Crystal	System	Method	Remark	Distance from Ta to its nearest bonded H neighbour [Å]	Distance from Ta to its farthest bonded H neighbor [Å]	Shortest Ta–Ta bond length [Å]	Maximum bond distance r_max(Ta–Ta) [Å]
bare Ta(110)	surface Ta atom (bonded to 2 H and 10 Ta; level with the adsorbate-free surface's top heavy atom; one of 2 alike) beside reacted AsH3 (split into As (on Ta) and 3 × H (on Ta)), coverage 0.81 per nm²	r2SCAN+rVV10	other products may be lower	2.00	2.02	2.79	3.28